* Ti2Ru3As2 in No. 160, substitutional N on the As site, Wyckoff site 3a, x = 0, y = 0, z = 0.25: r2SCAN with HSE06 band edges (remark: further charges may be stable) (-2/-4) transition level above the valence band 0.53 eV, (-2/-4) transition level below the conduction band 0.36 eV
* TlLaGeSe4 in No. 61, Se monovacancy, Wyck. 8c, x/a = 0.09, y/b = 0.66, z/c = 0.7: DD-RSH-CAM (remark: further charges may be stable) (+2/0) transition level above the valence band 0.73 eV, (+2/0) transition level below the conduction band 1.49 eV
* β-Ga2O3 in C2/m, interstitial Co: DFT-HSE06 (remark: further charges may be stable) (+4/+3) transition level above the valence band 0.15 eV, (+4/+3) transition level below the conduction band 4.06 eV, (+3/+2) triple donor level above the valence band 1.23 eV, (+3/+2) triple donor level below the conduction band 2.98 eV, (+2/+1) double donor level above the valence band 2.94 eV, (+2/+1) double donor level below the conduction band 1.27 eV
* KNaNdTaO5 in No. 129, K monovacancy: r2SCAN with HSE06 band edges (remark: further charges may be stable; 4f levels left out) (0/-1) acceptor level above the valence band 1.15 eV, (0/-1) acceptor level below the conduction band 3.82 eV
* sinoite (Si2ON2), Mo interstitial: r2SCAN with HSE06 band edges (remark: further charges may be stable) (+3/+2) triple donor level above the valence band 1.18 eV, (+3/+2) triple donor level below the conduction band 5.43 eV, (+2/0) transition level above the valence band 3.05 eV, (+2/0) transition level below the conduction band 3.56 eV, (0/-1) acceptor level above the valence band 4.24 eV, (0/-1) acceptor level below the conduction band 2.37 eV
* antifluorite Mg2Ge in No. 225, native Mg interstitial: DFT-HSE06 (remark: further charges may be stable) (+2/+1) double donor level above the valence band 0.48 eV, (+2/+1) double donor level below the conduction band 0.04 eV, (+1/0) donor level above the valence band 0.51 eV, (+1/0) donor level below the conduction band 0.00 eV
* Tb3WO6(BO3) in No. 173, substitutional Ce on the Tb site: DFT-HSE06 (remark: further charges may be stable; 4f levels left out) (+1/0) donor level above the valence band 2.58 eV, (+1/0) donor level below the conduction band 2.28 eV
* Cs(NH3)NH2 in No. 62, substitutional O on the N site, Wyck. 4c, x/a = 0.49, y/b = 0.25, z/c = 0.74: r2SCAN with HSE06 band edges (+1/-1) transition level above the valence band 3.20 eV, (+1/-1) transition level below the conduction band 0.72 eV